Calculations on the Ti-vacancy pair (Ti_Mg–v_Mg) in periclase (magnesium oxide) (Q = +1, S = 1/2, point group ~Cs) with HSE06 (remark: HSE06, which gave the structure, may spread the hole too far) yield a total spin population on the Mg atoms of -0.02 electrons, a total spin population on the O atoms of 1.02 electrons and a total spin population on the Ti atoms of 0.00 electrons.